Calculated properties

SiC in C2/m, monoclinic, (100)-oriented surface, 10.0 Å thin film by PBEsol → electron affinity 3.61 eV [experiment: SiC (4H, P63mc): electron affinity = 3.6 eV (300 K)]